Computed values

RhSi3P3 [P1, #1] | DFT (r2SCAN) | average Bader charge of Rh: -0.49 e | average Bader charge of Si: 0.92 e | average Bader charge of P: -0.76 e
Sc4PdAg2Ga [R-3m] | DFT (r2SCAN) | average Bader charge of Sc: 1.54 e | average Bader charge of Pd: -1.86 e | average Bader charge of Ag: -1.42 e | average Bader charge of Ga: -1.45 e
Ca6Sn2NS [Fm-3m, #225] | r²SCAN+rVV10 | average Bader charge of Ca: 1.37 e | average Bader charge of Sn: -2.27 e | average Bader charge of N: -2.06 e | average Bader charge of S: -1.61 e
CaLaCu2O5 [P4/mmm, #123] | DFT (r2SCAN) | average Bader charge of Ca: 1.57 e | average Bader charge of La: 2.17 e | average Bader charge of Cu: 1.19 e | average Bader charge of O: -1.23 e
CsFeO2 [Fd-3m, #227] | r²SCAN+U | average Bader charge of Cs: 0.86 e | average Bader charge of Fe: 1.77 e | average Bader charge of O: -1.31 e
C18H12ClCu2N4O2 [Ama2, #40] | r²SCAN+rVV10 | average Bader charge of Cu: 0.91 e | average Bader charge of C: 0.31 e | average Bader charge of O: -1.21 e | average Bader charge of N: -1.32 e | average Bader charge of H: 0.10 e | average Bader charge of Cl: -0.75 e
C10H10O6 [C2/c] | r²SCAN+rVV10 | average Bader charge of C: 0.52 e | average Bader charge of H: 0.20 e | average Bader charge of O: -1.20 e
Rb2TlCrBr6 [P21/c] | r²SCAN+U+rVV10 | average Bader charge of Rb: 0.86 e | average Bader charge of Tl: 0.69 e | average Bader charge of Cr: 1.50 e | average Bader charge of Br: -0.65 e